Compound; Symmetry; Method; Energy at which direct absorption first reaches 10 per micrometre [eV]
CsCuO; Cmcm, #63; r2SCAN+rVV10 shifted to the HSE06 gap; 3.43